Computed values

## hydroxylated (101) face of α-cristobalite SiO₂ with 4.9 OH nm⁻² present as single silanols, band of the bend of OH bonded to Si (mixed with the Si-O stretch of OH bonded to Si; motion of the slab's own bonds; 2 modes per cell) at the reacting site before the step O-H* + Mo(NtBu)2(NMe2)2 → O-Mo(NtBu)2(NMe2)* + HNMe2, 1.6 nm² cell
GGA-PBEsol results
remark: such values missed their lab check in r2SCAN+rVV10
harmonic wavenumber (intensity-weighted mean): 991 cm-1